| compound | symmetry | case | experiment | functional | calculated smallest direct gap [eV] |
|---|---|---|---|---|---|
| BaO | P6<sub>3</sub>/mmc, hexagonal | - | BaO (NaCl type, Fm-3m): smallest direct gap = 3.98 eV (single crystal, 2 K, direct gap at X point) | PBEsol+D3(BJ) | 2.178 |
| SnSi2 | I-4m2 | +1% biaxial strain in the (001) plane | - | GW (G0W0 from r2SCAN) | 0.780 |